Compound; Symmetry; Method; net magnetic moment μ [μB/atom]
Tl2SrSb4Si4O20; Pc, no. 7; r2SCAN+rVV10; 0.00
MnGa2GeN4; Pmn21, no. 31; DFT-HSE06; 0.00
BeCl2; Cmce, no. 64; HSE06+D3; 0.00
CuPN2; I-4m2, no. 119; DFT-r2SCAN; 0.00
SnW2O8; C2/c, no. 15; r2SCAN+U; 0.00
YCuO2; P2/c; DFT-r2SCAN; 0.00
CaTa2O6; Pnma; DFT-r2SCAN; 0.00
Mg4Nb2O9; P-3c1; DFT-HSE06; 0.00
CaB4; Pnma; r2SCANh; 0.00
NbTcN; P4/nmm, no. 129; DFT-r2SCAN; 0.00
Be16BC7; Fm-3m, no. 225; DFT-r2SCAN; 0.00
Ca3LaSn4; Pmm2, no. 25; MS2; 0.00